First-principles data

Q: What does WC give for CuTa (space group R-3m, no. 166) ((0001) biaxial strain, ε_∥ = +2.25%, ε_⊥ = 0)?
A: The density of states within about 0.2 eV of the Fermi level is 0.769 states/eV per atom and the mean Fermi velocity is 5.105 10⁵ m/s.

Q: What does PBEsol give for Al2NP (space group P3m1) (+1.2% biaxial strain in the (0001) plane)?
A: The volume is 15 Å³ per atom.

Task: estimate the PBEsol result for cubic NbKO3 (keeping the AgNbO3 lattice).
Answer: mean distance to the nearest neighbour 2.138 Å and mean distance from the K site to its 12 nearest neighbours 2.792 Å

Q: What does PET-OMat-S (machine-learned potential) give for Be3Ni (space group Pm-3m, no. 221)?
A: The formation energy is -0.3 eV per atom.